First-principles data

Compound & Symmetry & Case & Theory & DMFT band gap in the paramagnetic phase [eV] & Largest long-lived local moment along one axis in paramagnetic DMFT [μB] & max. local √⟨m_z²⟩ (DMFT) [μB] \\
\hline
SrFeO$_{4}$ & I4$_{1}$/a & double counting: following, kelvin: 600 & PBEsol+DMFT at 600 K, paramagnetic & 0.6 & 1.6 & 2.22 \\